DFT results

Calculations on the nitrogen–tin complex (N_As–Sn_Ga) in zinc-blende GaAs (#216) (charge -1, C3v symmetry) with r2SCAN meta-GGA yield a mean distance from N to 3 Ga neighbours (for the defect's N, 64-site cell, one k-point) of 1.971 Å and a net spin moment of 0 μB.